* BaAg2Hg2O4 in P4/nbm: r²SCAN isotropic average of the lattice thermal conductivity tensor at 300 K without isotopic disorder (phonon Boltzmann equation, r2SCAN meta-GGA) 1.41 W/m-K, four-phonon contribution to the total scattering rate of heat-carrying phonons at 300 K (BTE, r2SCAN) 16 %